Calculated properties

Formula & Space group & System & Theory & Result \\
\hline
CoAu3Al6 & P3m1 & neutral Au vacancy (next to 8 Al and 3 Au), 40-atom cell & OFR2 & density of states within about 0.4 eV of the Fermi level 0.244 states/eV per atom \\
Ti$_4$Ir$_3$ & R$\bar{3}$, No. 148 & - & PBEsol & density of states within about 0.4 eV of the Fermi level 0.997 states/eV per atom \\
Ni$_3$AuO & Pm$\bar{3}$m, No. 221 & - & r²SCAN+rVV10 & density of states within about 0.4 eV of the Fermi level 1.231 states/eV per atom \\
VMo$_4$ & C2/m, No. 12 & (0 1 0)-oriented surface, 6.6 Å thick layer & r²SCAN & density of states within about 0.2 eV of the Fermi level 1.035 states/eV per atom \\